Calculated properties

PBEsol run on WNbS4, sheet finished: density of states within about 0.2 eV of the Fermi level = 0.444 states/eV per atom
LDA run on monoclinic Ni4SiGe3 (#6) finished: density of states within about 0.2 eV of the Fermi level = 0.319 states/eV per atom
PBEsol run on monoclinic Al2TiLi3O6 (#12) finished: magnetic moment = 0.1 μB/atom
PBEsol run on cubic SnPtMgLi (#216) finished: elastic constant C44 = 76.35 GPa, Poisson's ratio (Hill average) = 0.298, longitudinal speed of sound in a polycrystal = 4.275 km/s, transverse speed of sound in a polycrystal = 2.293 km/s, elastic Debye temperature = 299.5 K
PBEsol run on trigonal Ge7Si (#156) (remark: without LO-TO splitting) finished: highest zone-center phonon = 385 cm-1
LDA run on YAl3N4 (Pm-3m) finished: formation energy = -1.2 eV/atom
PBE run on MoW3S7Te, sheet, in-plane strain: -2.4%, biaxial (remark: doubtful) finished: electron affinity = 3.5 eV
PBEsol run on CdMnTe2 (R3m) (remark: not the ground state) finished: largest spin moment on one atom = 4.254 μB
MACE-MPA-0 (machine-learned potential) run on tetragonal Hf2LaNaO6 (#123) (remark: without LO-TO splitting) finished: highest zone-center phonon = 789 cm-1
PBEsol run on tetragonal CuLiS (#129) finished: energy relative to the F-43m order = 32.46 meV/atom
PET-OMat-S (machine-learned potential) run on monoclinic ZnMgLi4SiGeO8 (#6), pressurized to 1.5 GPa finished: volume = 11 Å³/atom
LAK run on orthorhombic InTl2I3 (#65), pressurized to 3 GPa finished: hole mass (harmonic mean over directions) = 0.304 m_e